Calculated properties

[r2SCAN+rVV10] fluorinated m-HfO₂(1̄11) at a coverage of 18.3 F atoms nm⁻², surface Hf atom (bonded to 5 F and O, and to N of the adsorbate; 0.1 Å below the adsorbate-free surface's top heavy atom) beside intact adsorbed SiMe3(NMe2), coverage 0.76 per nm² (remark: the surface is metastable, as it has a lower form; a bond of the surface opens): smallest bonded Hf–F distance = 1.90 angstrom, distance from Hf to its farthest bonded F neighbor = 2.35 angstrom, d(Hf–O) = 2.03 angstrom, Hf(surface)-N(adsorbate) bond distance = 2.28 angstrom